Computed values

We ran HSE06 on r2SCAN geometries on 4H-SiC (space group P6₃mc) in which Al replaces 2.78% of the C atoms (1.3×10²¹ cm⁻³) (periodic array of neutral dopants, site beside 4 Si (quasi-cubic), at the undoped r2SCAN lattice, site symmetry 3m, no spin-orbit coupling) (remark: not checked against measurements; another form is close in energy, and other methods may prefer it) and found that its theoretical mean energy of the lowest majority-spin impurity band in the gap (above the valence band edge) is 0.61 eV, its theoretical bottom of the lowest majority-spin impurity band in the gap (above the valence band edge) is 0.44 eV, its theoretical top of the lowest majority-spin impurity band in the gap (above the valence band edge) is 1.19 eV, its filling fraction of the lowest in-gap impurity band in the majority spin channel is 100 %, its share on Al of the lowest majority-spin impurity band in the gap is 22 % and its share on Al's neighbors of the lowest majority-spin impurity band in the gap is 33 %.
When 4H-SiC (space group P6₃mc) in which In replaces 6.25% of the C atoms (3.0×10²¹ cm⁻³) (periodic array of neutral dopants, site beside 4 Si (hexagonal), at the undoped r2SCAN lattice, site symmetry 3m, no spin-orbit coupling) is calculated with HSE06 on r2SCAN geometries (remark: not checked against measurements; another form is close in energy, and other methods may prefer it), the theoretical mean energy of the lowest majority-spin impurity band in the gap (above the valence band edge) is 0.41 eV, the theoretical bottom of the lowest majority-spin impurity band in the gap (above the valence band edge) is -0.02 eV, the theoretical top of the lowest majority-spin impurity band in the gap (above the valence band edge) is 0.66 eV, the filling fraction of the lowest in-gap impurity band in the majority spin channel is 100 %, the share on In of the lowest majority-spin impurity band in the gap is 17 % and the share on In's neighbors of the lowest majority-spin impurity band in the gap is 29 %.
We ran LAK on r2SCAN geometries on the 3C polytype of SiC (F-43m) with indium substituting for 3.7% of the carbon at a dopant density of 1.8×10²¹ cm⁻³ (periodic array of neutral dopants, at the undoped r2SCAN lattice, no spin-orbit coupling) (remark: not checked against measurements) and found that its theoretical mean energy of the lowest majority-spin impurity band in the gap (above the valence band edge) is 1.27 eV, its theoretical bottom of the lowest majority-spin impurity band in the gap (above the valence band edge) is 0.84 eV, its theoretical top of the lowest majority-spin impurity band in the gap (above the valence band edge) is 2.31 eV, its filling fraction of the lowest in-gap impurity band in the majority spin channel is 100 %, its share on In of the lowest majority-spin impurity band in the gap is 34 % and its share on In's neighbors of the lowest majority-spin impurity band in the gap is 29 %.